DFT results

Zn2CdO3 (Cmc21); r2SCAN+rVV10; heat of formation: -1.51 eV per atom
rhombohedral Ti3Se (R-3c); optB88-vdW (remark: doubtful: it includes the strain energy of another functional's geometry); heat of formation: -0.22 eV per atom